Relaxed structures from a DFT study of Ni on Si's site at the C core of the basal 90° Shockley partial in SiC (P63mc)

They can include metastable forms and reference structures, such as a clean host or a free molecule. Learned potentials proposed many of the starting structures, and made any amorphous part.

The defect in the dipole's cell (C448NiSi447, net moment 2 μB), relaxed in r2SCAN:
896
Lattice="19.5304 -20.1947 -1.4829 17.7455 20.1947 1.5496 0 0 12.3107" pbc="T T T"
C 7.028 -2.965 -0.066
Si 5.345 -2.25 -0.091
C 19.105 -17.97 -0.034
Si 20.903 -17.345 -0.033
C 20.985 -15.451 -0.01
C 15.69 -15.425 -0.015
Si 17.463 -14.802 -0.008
Si 22.777 -14.826 -0.003
C 17.5 -12.909 0.013
C 22.815 -12.92 0.023
Si 15.737 -12.278 0.014
Si 21.042 -12.286 0.021
Si 26.39 -12.31 0.045
C 10.429 -10.418 0.025
C 15.737 -10.398 0.033
C 21.052 -10.391 0.04
Si 13.963 -9.782 0.033
Si 19.272 -9.76 0.04
Si 24.619 -9.745 0.049
C 8.649 -7.955 0.008
Si 10.422 -7.363 0.039
C 31.814 -5.315 0.027
Si 6.943 -4.848 -0.023
Si 28.179 -4.573 0.036
C 33.738 -2.81 -0.007
C 28.169 -2.6 0.001
Si 31.969 -2.149 -0.023
C 26.399 -10.392 0.051
C 13.941 -7.903 0.052
C 19.25 -7.864 0.06
C 24.615 -7.828 0.064
C 29.973 -7.821 0.051
Si 15.697 -7.262 0.059
Si 21.022 -7.23 0.065
Si 26.399 -7.175 0.066
C 10.415 -5.514 0.063
C 15.646 -5.38 0.082
C 20.967 -5.339 0.087
C 26.383 -5.254 0.08
Si 12.146 -4.832 0.08
Si 17.392 -4.729 0.088
Si 22.736 -4.692 0.094
C 12.097 -2.954 0.121
C 17.278 -2.837 0.11
C 22.619 -2.799 0.124
Si 15.482 -2.221 0.12
Si 20.791 -2.187 0.117
Si 26.224 -2.074 0.131
C 15.26 -0.337 0.138
C 20.573 -0.304 0.136
Si 18.766 0.322 0.125
Si 10.344 -2.44 0.155
Si 13.424 0.274 0.186
Si 24.045 0.369 0.194
C 25.84 -0.22 0.3
C 9.893 -0.592 0.419
C 8.427 -0.545 1.119
C 29.622 -0.194 1.302
C 2.941 -0.317 1.415
Si 4.77 0.297 1.373
Si 31.413 0.386 1.424
C 4.942 2.186 1.433
Si 6.781 2.772 1.441
Si 18.246 -17.333 1.507
C 23.658 -15.47 1.533
C 18.329 -15.442 1.527
Si 14.833 -14.778 1.528
Si 20.111 -14.812 1.533
C 14.857 -12.896 1.549
Si 7.769 -7.354 1.541
C 7.784 -5.497 1.527
C 4.443 -2.874 1.454
C 31 -2.757 1.529
Si 7.917 -2.394 1.464
Si 2.718 -2.213 1.455
Si 34.672 -2.185 1.525
Si 29.209 -2.05 1.499
C 34.883 -0.291 1.488
Si 36.687 0.333 1.501
C 31.587 2.274 1.497
Si 33.361 2.881 1.511
Si 28.166 3.019 1.524
C 6.823 4.679 1.495
C 28.178 4.867 1.54
Si 29.948 5.449 1.538
C 12.207 9.782 1.549
Si 10.43 10.442 1.542
C 15.801 12.311 1.53
C 21.102 12.285 1.536
Si 17.586 12.932 1.528
Si 22.874 12.888 1.538
Si 12.243 12.977 1.528
C 17.647 14.825 1.507
C 22.915 14.768 1.517
Si 14.101 15.486 1.503
Si 19.438 15.452 1.504
C 19.559 17.35 1.474
Si 17.815 17.996 1.472
C 20.152 -12.913 1.555
C 25.489 -12.943 1.577
Si 13.092 -12.274 1.551
Si 18.384 -12.284 1.556
Si 23.713 -12.294 1.567
C 13.088 -10.408 1.568
C 18.389 -10.395 1.575
C 23.725 -10.388 1.583
Si 11.314 -9.81 1.567
Si 16.614 -9.766 1.576
Si 21.942 -9.754 1.583
Si 27.292 -9.744 1.594
C 11.302 -7.949 1.579
C 16.588 -7.877 1.596
C 21.928 -7.85 1.601
C 27.296 -7.815 1.601
Si 13.054 -7.302 1.594
Si 18.352 -7.244 1.602
Si 23.706 -7.208 1.607
Si 29.08 -7.168 1.589
C 13.02 -5.429 1.621
C 18.294 -5.356 1.624
C 23.665 -5.309 1.627
C 29.093 -5.233 1.576
Si 9.549 -4.928 1.607
Si 14.755 -4.759 1.626
Si 20.052 -4.714 1.63
Si 30.925 -4.658 1.563
Si 25.445 -4.644 1.63
C 10.483 2.164 1.605
C 15.933 2.2 1.643
C 21.247 2.229 1.644
C 26.43 2.389 1.638
Si 12.275 2.758 1.627
Si 17.695 2.836 1.636
Si 22.985 2.876 1.644
C 12.238 4.679 1.595
C 17.612 4.725 1.608
C 22.92 4.76 1.61
Si 8.63 5.296 1.557
Si 14.017 5.332 1.598
Si 19.376 5.364 1.606
Si 24.662 5.429 1.596
C 8.636 7.227 1.553
C 13.992 7.243 1.576
C 19.338 7.257 1.583
C 24.642 7.3 1.578
C 29.954 7.318 1.559
Si 12.205 7.868 1.567
Si 17.557 7.879 1.577
Si 22.868 7.893 1.58
Si 28.18 7.919 1.563
C 17.55 9.771 1.557
C 22.856 9.765 1.564
Si 15.776 10.409 1.55
Si 21.089 10.397 1.557
Si 26.398 10.377 1.567
C 9.573 -3.097 1.669
C 14.656 -2.875 1.654
C 19.932 -2.821 1.653
C 25.35 -2.745 1.668
Si 12.874 -2.271 1.669
Si 18.122 -2.202 1.652
Si 23.485 -2.156 1.667
C 12.592 -0.421 1.71
C 17.915 -0.317 1.665
C 23.217 -0.279 1.719
Si 16.096 0.307 1.673
Si 21.415 0.338 1.679
Si 26.623 0.544 1.882
Ni 10.606 0.154 1.966
Si 7.494 0.219 2.785
Si 28.833 0.548 2.805
C 5.629 -0.361 2.883
C 19.105 -17.97 3.043
Si 20.903 -17.345 3.045
Si 6.938 -4.859 3.05
C 7.017 -2.984 3.001
Si 5.338 -2.256 2.981
C 32.24 -0.262 2.977
Si 2.078 0.322 2.961
Si 34.038 0.349 3.022
C 7.682 2.102 2.975
C 2.243 2.213 2.984
C 34.207 2.239 3.048
C 29.008 2.394 3.042
Si 4.057 2.828 2.98
Si 30.768 2.942 3.044
Si 5.932 5.335 3.035
C 14.978 14.842 3.045
C 20.293 14.808 3.048
Si 22.073 15.422 3.046
Si 16.78 15.466 3.042
C 16.899 17.364 3.016
C 20.985 -15.451 3.068
C 15.69 -15.426 3.063
Si 17.463 -14.802 3.069
Si 22.777 -14.826 3.075
C 17.5 -12.909 3.091
C 22.815 -12.921 3.1
Si 15.737 -12.278 3.092
Si 21.042 -12.286 3.099
Si 26.389 -12.311 3.123
C 10.429 -10.418 3.103
C 15.736 -10.398 3.111
C 21.052 -10.391 3.117
C 26.399 -10.393 3.129
Si 13.963 -9.781 3.111
Si 19.272 -9.76 3.118
Si 24.619 -9.746 3.127
C 8.648 -7.955 3.086
C 13.941 -7.903 3.13
C 19.25 -7.864 3.137
C 24.615 -7.829 3.142
C 29.974 -7.821 3.129
Si 10.421 -7.362 3.118
Si 15.697 -7.261 3.138
Si 21.022 -7.23 3.143
Si 26.399 -7.175 3.143
C 10.413 -5.514 3.144
C 31.814 -5.315 3.105
Si 28.179 -4.573 3.113
C 33.738 -2.81 3.07
C 28.169 -2.6 3.078
Si 31.969 -2.149 3.054
Si 9.549 2.688 3.114
C 9.524 4.636 3.117
C 14.931 4.708 3.143
C 20.273 4.737 3.149
C 25.545 4.831 3.136
C 30.812 4.815 3.072
Si 11.319 5.298 3.124
Si 16.705 5.351 3.141
Si 22.028 5.38 3.144
Si 27.3 5.465 3.09
C 11.31 7.224 3.107
C 16.67 7.251 3.119
C 21.995 7.267 3.122
C 27.295 7.325 3.1
Si 9.531 7.87 3.093
Si 14.884 7.874 3.112
Si 20.218 7.882 3.118
Si 25.519 7.91 3.113
C 9.537 9.793 3.082
C 14.882 9.774 3.092
C 20.208 9.767 3.098
C 25.511 9.771 3.107
Si 13.105 10.419 3.085
Si 18.438 10.403 3.092
Si 23.738 10.384 3.1
C 13.128 12.331 3.069
C 18.459 12.3 3.071
C 23.741 12.258 3.082
Si 14.921 12.946 3.065
Si 20.236 12.918 3.07
C 15.644 -5.379 3.163
C 20.967 -5.339 3.164
C 26.383 -5.254 3.158
Si 12.136 -4.818 3.162
Si 17.39 -4.728 3.166
Si 22.736 -4.692 3.172
C 12.076 -2.93 3.206
C 17.273 -2.836 3.189
C 22.619 -2.799 3.202
Si 10.313 -2.397 3.233
Si 15.474 -2.22 3.194
Si 20.79 -2.187 3.195
Si 26.224 -2.074 3.209
C 15.233 -0.336 3.215
C 20.572 -0.304 3.214
Si 13.376 0.274 3.239
Si 18.764 0.322 3.202
C 13.227 2.167 3.181
C 18.601 2.214 3.178
C 23.865 2.26 3.189
Si 15.005 2.813 3.172
Si 20.353 2.85 3.177
Si 25.569 2.969 3.174
Si 24.045 0.369 3.272
C 25.84 -0.22 3.378
C 9.763 -0.623 3.683
C 8.275 -0.589 4.226
C 29.623 -0.194 4.379
C 4.441 -2.877 4.532
Si 7.872 -2.42 4.547
Si 2.716 -2.215 4.532
C 2.935 -0.319 4.492
Si 4.76 0.293 4.453
Si 31.413 0.386 4.502
C 4.938 2.183 4.512
Si 6.777 2.769 4.523
Si 17.814 17.996 4.549
C 18.012 19.892 4.522
Si 18.247 -17.333 4.585
C 23.657 -15.471 4.61
C 18.329 -15.442 4.605
Si 14.833 -14.778 4.605
Si 20.111 -14.812 4.61
C 14.857 -12.896 4.627
C 20.152 -12.914 4.633
Si 13.092 -12.274 4.629
Si 18.384 -12.284 4.633
Si 23.713 -12.294 4.645
C 13.088 -10.408 4.646
Si 11.314 -9.81 4.645
Si 7.767 -7.355 4.62
C 7.779 -5.499 4.606
Si 30.925 -4.658 4.64
C 31.001 -2.757 4.607
Si 34.672 -2.185 4.603
Si 29.209 -2.05 4.577
C 34.883 -0.291 4.566
Si 36.687 0.333 4.579
C 31.587 2.274 4.575
Si 33.361 2.881 4.589
Si 28.166 3.019 4.602
C 6.82 4.677 4.572
C 28.178 4.867 4.618
Si 8.627 5.292 4.635
Si 29.948 5.449 4.616
C 8.635 7.225 4.632
C 29.954 7.318 4.637
Si 12.203 7.866 4.644
Si 28.18 7.919 4.641
C 12.207 9.781 4.627
C 17.55 9.771 4.634
C 22.856 9.765 4.641
Si 10.43 10.442 4.62
Si 15.776 10.408 4.627
Si 21.089 10.396 4.634
Si 26.397 10.377 4.645
C 15.801 12.311 4.607
C 21.101 12.283 4.613
Si 17.585 12.932 4.605
Si 22.872 12.885 4.616
Si 12.243 12.977 4.605
C 17.647 14.825 4.584
C 22.911 14.762 4.593
Si 14.101 15.486 4.581
Si 19.437 15.452 4.581
C 19.559 17.35 4.55
C 25.488 -12.943 4.654
C 18.389 -10.395 4.653
C 23.725 -10.388 4.661
Si 16.614 -9.766 4.654
Si 21.942 -9.754 4.661
Si 27.292 -9.744 4.671
C 11.303 -7.949 4.657
C 16.588 -7.877 4.674
C 21.928 -7.85 4.679
C 27.296 -7.816 4.678
Si 13.054 -7.299 4.67
Si 18.352 -7.243 4.679
Si 23.706 -7.208 4.684
Si 29.08 -7.168 4.666
C 13.017 -5.425 4.696
C 18.294 -5.356 4.701
C 23.665 -5.309 4.704
C 29.093 -5.233 4.654
Si 9.544 -4.925 4.685
Si 14.75 -4.753 4.704
Si 20.052 -4.713 4.707
Si 25.445 -4.644 4.708
C 14.646 -2.86 4.733
C 19.931 -2.821 4.73
C 25.35 -2.745 4.745
Si 18.121 -2.201 4.728
Si 23.485 -2.156 4.745
C 17.91 -0.316 4.74
Si 16.09 0.308 4.746
C 10.506 2.096 4.721
C 15.93 2.201 4.718
C 21.247 2.229 4.721
C 26.43 2.389 4.715
Si 12.3 2.772 4.711
Si 17.694 2.835 4.711
Si 22.985 2.876 4.721
C 12.235 4.675 4.675
C 17.611 4.725 4.685
C 22.92 4.76 4.687
Si 14.018 5.332 4.675
Si 19.376 5.364 4.683
Si 24.662 5.429 4.673
C 13.991 7.241 4.653
C 19.338 7.257 4.66
C 24.642 7.299 4.656
Si 17.557 7.879 4.654
Si 22.868 7.893 4.657
C 9.55 -3.096 4.753
Si 12.86 -2.259 4.753
C 12.555 -0.377 4.827
C 23.216 -0.278 4.796
Si 21.415 0.338 4.756
Si 10.701 0.208 4.985
Si 26.623 0.544 4.959
Si 7.467 0.202 5.849
Si 28.833 0.547 5.883
C 5.61 -0.363 5.969
Si 2.075 0.321 6.041
C 19.105 -17.97 6.122
Si 20.903 -17.346 6.123
C 20.985 -15.452 6.146
C 15.69 -15.426 6.141
Si 17.463 -14.802 6.147
Si 6.932 -4.863 6.133
C 7.001 -2.994 6.092
C 33.739 -2.81 6.148
Si 5.329 -2.258 6.065
Si 31.97 -2.149 6.132
C 32.24 -0.262 6.055
Si 34.039 0.349 6.1
C 7.681 2.102 6.05
C 2.242 2.212 6.062
C 34.207 2.239 6.126
C 29.009 2.394 6.119
Si 4.056 2.827 6.059
Si 30.768 2.942 6.122
C 30.812 4.815 6.15
Si 5.931 5.334 6.112
C 13.128 12.331 6.147
C 18.458 12.299 6.148
Si 14.921 12.946 6.143
Si 20.235 12.917 6.148
C 14.978 14.842 6.123
C 20.291 14.807 6.125
Si 22.072 15.419 6.124
Si 16.78 15.466 6.119
C 16.899 17.364 6.094
Si 22.777 -14.826 6.153
C 17.5 -12.909 6.168
C 22.815 -12.921 6.178
Si 15.737 -12.278 6.169
Si 21.042 -12.286 6.176
Si 26.389 -12.311 6.2
C 10.429 -10.418 6.18
C 15.736 -10.398 6.188
C 21.052 -10.391 6.195
C 26.399 -10.393 6.206
Si 13.963 -9.781 6.188
Si 19.272 -9.76 6.196
Si 24.619 -9.746 6.204
C 8.648 -7.954 6.164
C 13.941 -7.902 6.206
C 19.25 -7.864 6.215
C 24.616 -7.829 6.22
C 29.974 -7.821 6.206
Si 10.421 -7.36 6.196
Si 15.696 -7.26 6.215
Si 21.022 -7.23 6.221
Si 26.399 -7.175 6.221
C 10.413 -5.512 6.222
C 15.643 -5.376 6.238
C 20.967 -5.339 6.241
C 26.383 -5.254 6.235
C 31.814 -5.314 6.182
Si 12.138 -4.819 6.239
Si 17.391 -4.728 6.243
Si 22.736 -4.692 6.249
Si 28.18 -4.573 6.191
C 28.17 -2.6 6.156
Si 9.542 2.697 6.214
C 9.525 4.63 6.193
C 14.933 4.711 6.221
C 20.274 4.737 6.226
C 25.545 4.831 6.213
Si 11.32 5.299 6.205
Si 16.707 5.353 6.219
Si 22.029 5.38 6.222
Si 27.3 5.465 6.168
C 11.31 7.223 6.185
C 16.67 7.252 6.197
C 21.995 7.267 6.199
C 27.294 7.325 6.178
Si 9.53 7.87 6.17
Si 14.884 7.874 6.189
Si 20.218 7.882 6.196
Si 25.519 7.91 6.191
C 9.537 9.793 6.159
C 14.882 9.774 6.169
C 20.207 9.766 6.176
C 25.511 9.771 6.185
Si 13.105 10.419 6.163
Si 18.438 10.403 6.169
Si 23.737 10.383 6.178
C 23.739 12.256 6.16
C 12.08 -2.933 6.285
C 17.274 -2.835 6.266
C 22.619 -2.799 6.279
Si 10.316 -2.403 6.316
Si 15.477 -2.219 6.273
Si 20.79 -2.187 6.272
Si 26.224 -2.074 6.287
C 15.245 -0.334 6.297
C 20.571 -0.303 6.29
Si 13.418 0.281 6.338
Si 18.763 0.323 6.277
Si 24.045 0.369 6.349
C 13.24 2.173 6.266
C 18.601 2.215 6.255
C 23.865 2.26 6.267
Si 15.015 2.818 6.253
Si 20.353 2.85 6.254
Si 25.569 2.969 6.252
C 25.84 -0.22 6.455
C 9.885 -0.571 6.635
C 8.309 -0.561 7.27
C 29.623 -0.194 7.457
Si 4.756 0.294 7.532
C 4.436 -2.877 7.614
Si 7.89 -2.396 7.609
Si 2.714 -2.214 7.613
C 2.932 -0.318 7.574
C 34.884 -0.291 7.645
Si 31.413 0.386 7.58
C 4.938 2.184 7.59
Si 6.777 2.771 7.598
C 6.82 4.679 7.65
C 19.558 17.349 7.629
Si 17.814 17.996 7.627
C 18.01 19.891 7.6
Si 18.246 -17.333 7.663
C 23.658 -15.47 7.688
C 18.329 -15.442 7.683
Si 14.833 -14.778 7.683
Si 20.111 -14.812 7.688
C 14.857 -12.896 7.705
C 20.152 -12.913 7.711
C 25.488 -12.942 7.731
Si 13.092 -12.274 7.706
Si 18.383 -12.283 7.711
Si 23.712 -12.293 7.722
C 13.088 -10.408 7.723
C 18.389 -10.395 7.73
C 23.725 -10.387 7.739
Si 11.314 -9.81 7.722
Si 16.614 -9.766 7.731
Si 21.942 -9.754 7.738
Si 27.291 -9.743 7.749
C 11.303 -7.948 7.734
Si 7.768 -7.354 7.698
Si 13.055 -7.3 7.747
Si 29.08 -7.167 7.744
C 7.781 -5.498 7.684
C 29.093 -5.233 7.731
Si 30.925 -4.658 7.718
C 31 -2.757 7.684
Si 34.673 -2.185 7.681
Si 29.209 -2.05 7.655
Si 36.688 0.333 7.658
C 31.587 2.274 7.653
Si 33.361 2.881 7.667
Si 28.166 3.019 7.68
C 28.178 4.867 7.696
Si 8.627 5.292 7.713
Si 29.948 5.449 7.694
C 8.636 7.224 7.708
C 13.991 7.242 7.731
C 19.339 7.258 7.738
C 24.642 7.3 7.733
C 29.954 7.318 7.714
Si 12.204 7.867 7.722
Si 17.558 7.879 7.732
Si 22.868 7.893 7.735
Si 28.18 7.919 7.718
C 12.207 9.782 7.704
C 17.551 9.771 7.712
C 22.856 9.765 7.719
Si 10.43 10.443 7.697
Si 15.776 10.408 7.705
Si 21.088 10.395 7.712
Si 26.397 10.377 7.723
C 15.801 12.311 7.685
C 21.099 12.281 7.691
Si 17.585 12.932 7.683
Si 22.87 12.883 7.694
Si 12.243 12.977 7.683
C 17.646 14.825 7.662
C 22.906 14.759 7.672
Si 14.101 15.486 7.658
Si 19.437 15.451 7.659
C 16.588 -7.877 7.75
C 21.928 -7.85 7.756
C 27.296 -7.815 7.756
Si 18.352 -7.243 7.756
Si 23.706 -7.208 7.762
C 13.019 -5.426 7.773
C 18.294 -5.356 7.778
C 23.665 -5.309 7.782
Si 9.544 -4.919 7.761
Si 14.752 -4.753 7.782
Si 20.053 -4.714 7.784
Si 25.445 -4.644 7.785
C 9.558 -3.087 7.829
C 14.65 -2.86 7.812
C 19.932 -2.821 7.808
C 25.35 -2.745 7.823
Si 12.867 -2.259 7.831
Si 18.123 -2.201 7.806
Si 23.485 -2.156 7.822
C 17.916 -0.316 7.818
Si 16.102 0.309 7.827
Si 21.415 0.338 7.833
C 10.509 2.09 7.801
C 15.935 2.202 7.797
C 21.246 2.229 7.798
C 26.43 2.389 7.793
Si 12.304 2.773 7.795
Si 17.698 2.837 7.79
Si 22.985 2.876 7.799
C 12.236 4.676 7.754
C 17.613 4.726 7.763
C 22.92 4.76 7.765
Si 14.02 5.333 7.754
Si 19.377 5.364 7.761
Si 24.662 5.429 7.751
C 12.576 -0.375 7.91
C 23.216 -0.279 7.874
Si 26.623 0.544 8.037
Si 10.709 0.194 8.059
Si 7.495 0.211 8.913
C 5.626 -0.359 9.04
Si 28.833 0.548 8.96
Si 5.336 -2.253 9.139
C 32.24 -0.262 9.132
Si 2.08 0.322 9.122
C 7.687 2.109 9.126
C 2.243 2.213 9.141
Si 4.057 2.827 9.137
C 19.105 -17.97 9.199
Si 20.903 -17.345 9.2
C 20.985 -15.451 9.223
C 15.69 -15.425 9.218
Si 17.463 -14.802 9.225
Si 22.777 -14.825 9.231
C 17.5 -12.909 9.246
Si 15.737 -12.278 9.247
C 8.649 -7.954 9.243
Si 6.936 -4.854 9.208
C 7.014 -2.979 9.162
C 33.738 -2.81 9.226
C 28.169 -2.6 9.234
Si 31.969 -2.149 9.21
Si 34.038 0.349 9.178
C 34.207 2.239 9.203
C 29.008 2.394 9.197
Si 30.768 2.942 9.199
C 30.812 4.815 9.227
Si 5.93 5.337 9.19
Si 27.3 5.465 9.246
Si 9.531 7.873 9.246
C 9.537 9.795 9.236
C 14.883 9.775 9.247
Si 13.105 10.419 9.24
Si 18.438 10.403 9.247
C 13.128 12.332 9.224
C 18.458 12.3 9.226
C 23.74 12.257 9.238
Si 14.921 12.946 9.221
Si 20.234 12.917 9.226
C 14.978 14.843 9.201
C 20.29 14.807 9.204
Si 22.07 15.42 9.202
Si 16.781 15.466 9.198
C 16.899 17.364 9.172
C 22.815 -12.92 9.256
Si 21.042 -12.286 9.254
Si 26.388 -12.308 9.277
C 10.429 -10.418 9.258
C 15.737 -10.399 9.265
C 21.052 -10.391 9.273
C 26.398 -10.391 9.284
Si 13.964 -9.782 9.266
Si 19.272 -9.76 9.273
Si 24.619 -9.745 9.282
C 13.942 -7.904 9.283
C 19.25 -7.864 9.292
C 24.615 -7.828 9.297
C 29.974 -7.821 9.284
Si 10.422 -7.36 9.273
Si 15.697 -7.261 9.292
Si 21.022 -7.23 9.298
Si 26.399 -7.175 9.299
C 10.414 -5.511 9.297
C 15.645 -5.377 9.315
C 20.967 -5.339 9.319
C 26.383 -5.254 9.313
C 31.814 -5.314 9.26
Si 12.141 -4.822 9.316
Si 17.392 -4.728 9.321
Si 22.737 -4.692 9.327
Si 28.179 -4.573 9.269
C 17.277 -2.836 9.343
Si 20.791 -2.187 9.349
C 13.245 2.174 9.345
C 18.603 2.215 9.333
C 23.865 2.26 9.344
Si 9.547 2.701 9.292
Si 15.019 2.82 9.332
Si 20.354 2.851 9.332
Si 25.568 2.969 9.33
C 9.527 4.634 9.269
C 14.935 4.712 9.299
C 20.274 4.737 9.304
C 25.544 4.831 9.291
Si 11.321 5.302 9.284
Si 16.709 5.354 9.297
Si 22.029 5.381 9.3
C 11.31 7.226 9.262
C 16.671 7.253 9.274
C 21.995 7.267 9.277
C 27.294 7.325 9.255
Si 14.884 7.875 9.267
Si 20.219 7.882 9.274
Si 25.519 7.91 9.268
C 20.207 9.767 9.254
C 25.511 9.771 9.263
Si 23.738 10.384 9.256
C 12.086 -2.936 9.361
C 22.619 -2.799 9.356
Si 10.326 -2.404 9.394
Si 15.483 -2.219 9.351
Si 26.224 -2.074 9.364
C 15.256 -0.334 9.376
C 20.574 -0.304 9.368
Si 13.432 0.281 9.419
Si 18.767 0.323 9.356
Si 24.044 0.369 9.427
C 25.84 -0.22 9.533
C 9.903 -0.57 9.708
C 8.322 -0.552 10.344
C 29.622 -0.194 10.535
Si 4.779 0.295 10.61
Si 18.246 -17.333 10.74
C 4.446 -2.873 10.692
Si 7.897 -2.386 10.683
Si 2.72 -2.213 10.691
Si 29.209 -2.05 10.732
C 2.947 -0.317 10.654
C 34.883 -0.291 10.722
Si 36.687 0.334 10.735
Si 31.413 0.386 10.657
C 4.943 2.186 10.668
C 31.587 2.274 10.73
Si 6.781 2.776 10.673
Si 33.361 2.881 10.744
C 6.821 4.683 10.726
C 17.647 14.825 10.741
C 22.91 14.764 10.75
Si 14.101 15.486 10.736
Si 19.437 15.452 10.738
C 19.559 17.35 10.71
Si 17.814 17.996 10.707
C 18.013 19.892 10.681
C 23.659 -15.47 10.766
C 18.329 -15.442 10.76
Si 14.833 -14.778 10.761
Si 20.111 -14.812 10.766
C 14.857 -12.896 10.782
C 20.152 -12.913 10.788
C 25.489 -12.942 10.809
Si 13.092 -12.274 10.784
Si 18.384 -12.283 10.789
Si 23.713 -12.293 10.8
C 13.089 -10.408 10.801
C 18.389 -10.395 10.808
C 23.725 -10.387 10.816
Si 11.314 -9.81 10.799
Si 16.614 -9.767 10.809
Si 21.942 -9.754 10.816
Si 27.291 -9.743 10.827
C 11.303 -7.949 10.811
C 16.589 -7.878 10.828
C 21.928 -7.85 10.834
C 27.296 -7.815 10.834
Si 7.768 -7.352 10.775
Si 13.056 -7.303 10.824
Si 18.352 -7.244 10.834
Si 23.706 -7.208 10.84
Si 29.08 -7.167 10.822
C 7.781 -5.494 10.761
C 13.022 -5.432 10.848
C 29.093 -5.233 10.809
Si 9.545 -4.924 10.837
Si 30.925 -4.658 10.796
C 31 -2.757 10.762
Si 34.672 -2.185 10.759
Si 28.166 3.019 10.757
C 12.238 4.68 10.831
C 17.613 4.726 10.841
C 22.92 4.76 10.843
C 28.178 4.867 10.773
Si 8.626 5.303 10.787
Si 14.021 5.335 10.832
Si 19.377 5.364 10.839
Si 24.662 5.429 10.829
Si 29.948 5.449 10.771
C 8.634 7.231 10.782
C 13.992 7.243 10.809
C 19.339 7.258 10.816
C 24.642 7.3 10.811
C 29.954 7.318 10.792
Si 12.205 7.869 10.8
Si 17.558 7.88 10.81
Si 22.868 7.893 10.813
Si 28.18 7.919 10.796
C 12.207 9.783 10.781
C 17.551 9.772 10.79
C 22.856 9.765 10.797
Si 10.43 10.443 10.775
Si 15.776 10.409 10.783
Si 21.089 10.396 10.79
Si 26.398 10.378 10.801
C 15.801 12.311 10.763
C 21.101 12.283 10.769
Si 17.585 12.932 10.761
Si 22.872 12.886 10.771
Si 12.243 12.977 10.761
C 18.295 -5.356 10.856
C 23.665 -5.309 10.86
Si 14.755 -4.755 10.859
Si 20.053 -4.714 10.862
Si 25.445 -4.644 10.863
C 9.56 -3.092 10.901
C 14.655 -2.863 10.888
C 19.933 -2.821 10.886
C 25.35 -2.745 10.901
Si 12.874 -2.263 10.906
Si 18.125 -2.202 10.884
Si 23.485 -2.156 10.9
C 17.921 -0.317 10.896
Si 16.107 0.308 10.906
Si 21.415 0.338 10.912
C 10.513 2.101 10.874
C 15.937 2.202 10.876
C 21.247 2.229 10.877
C 26.43 2.389 10.871
Si 12.308 2.777 10.874
Si 17.698 2.837 10.869
Si 22.985 2.876 10.877
C 12.586 -0.378 10.979
C 23.216 -0.279 10.952
Si 10.739 0.214 11.128
Si 26.622 0.544 11.115
Si 7.538 0.235 11.994
Si 28.833 0.548 12.038
C 5.658 -0.357 12.128
C 32.239 -0.262 12.21
Si 2.08 0.323 12.196
C 7.694 2.122 12.202
C 2.244 2.214 12.217
Si 4.058 2.829 12.213
Si 34.038 0.349 12.255
C 34.207 2.239 12.281
C 29.008 2.394 12.275
Si 30.767 2.942 12.277
C 9.524 4.655 12.335
C 30.812 4.815 12.305
Si 5.932 5.336 12.268
Si 27.3 5.465 12.323
C 11.311 7.229 12.339
C 27.294 7.325 12.333
Si 9.531 7.872 12.324
Si 14.884 7.875 12.346
Si 25.519 7.91 12.346
C 9.537 9.794 12.314
C 14.882 9.775 12.325
C 20.208 9.767 12.332
C 25.511 9.771 12.34
Si 13.105 10.419 12.319
Si 18.438 10.404 12.325
Si 23.738 10.384 12.333
C 13.128 12.332 12.302
C 18.459 12.3 12.304
C 23.74 12.258 12.315
Si 14.921 12.946 12.299
Si 20.236 12.919 12.303
C 14.978 14.842 12.279
C 20.293 14.809 12.282
Si 22.074 15.423 12.28
Si 16.78 15.466 12.275
C 16.898 17.364 12.25
C 13.243 2.168 12.421
C 18.602 2.215 12.412
C 23.865 2.26 12.422
Si 9.553 2.727 12.369
Si 15.013 2.817 12.41
Si 20.354 2.85 12.41
Si 25.569 2.969 12.407
C 14.934 4.711 12.377
C 20.274 4.737 12.382
C 25.545 4.831 12.369
Si 11.321 5.306 12.361
Si 16.707 5.353 12.375
Si 22.029 5.38 12.378
C 16.671 7.252 12.352
C 21.995 7.267 12.355
Si 20.219 7.883 12.352
C 18.013 19.892 13.756
